Computed values

Task: estimate the r2SCAN result for O-site F in β-cristobalite silica in No. 122 (1 in 16).
Answer: cell length a 4.999 Å, lattice parameter c 7.525 Å, average nearest-neighbor distance at the 2-coordinate dopant site 1.877 Å and atomic volume change ΔΩ/Ω_0 4.286 %

Task: estimate the PBE result for the (100) facet of tetragonal La4BiSb in No. 107 (7.0 Å film).
Answer: electronic density of states near the Fermi level (within about 0.2 eV) 1.575 states/eV per atom

Q: What does LDA give for trigonal GeBi3SbTe7 in No. 156?
A: The computed largest energy gap near the Fermi level is 0.234 eV and the computed E_LUMO − E_HOMO is 0.234 eV.

Task: estimate the WC result for orthorhombic Hf2Zr4TiNbO16 in No. 44 (remark: doubtful).
Answer: electronic density of states near the Fermi level (within about 0.4 eV) 0.210 states/eV per atom and spin polarization ratio near the Fermi energy 56.95 %

Q: What does PBE give for the (010) facet of monoclinic Sb4SeTe5 in No. 12 (6.3 Å film)?
A: The work function Φ is 4.65 eV.

Task: estimate the PBE+D3 result for trigonal Ga2TeSe in No. 156.
Answer: volume per atom 28.2 A^3/atom

Q: What does PBEsol give for the (110) surface of TaNbC2 in P4/mmm (8.9 Å film)?
A: The average nearest-neighbor distance is 2.127 Å, the extent of the slab's atomic coordinates along the surface normal is 6.779 Å and the shortest interatomic distance is 2.034 Å.

Q: What does PBE give for a thin film exposing the (010) face of TiAl2 (about 12 Å thick)?
A: The work function Φ is 4.26 eV.